Calculated properties

Eu3Cu2Be2P4 (P-3m1) by r2SCAN meta-GGA → crystallographic density Dx 5.98 g/cc, signed distance to the hull of all other phases (positive above) 22 meV per atom, cohesive energy per atom 4.15 eV/atom, Fermi-level density of states 0.36 per eV per atom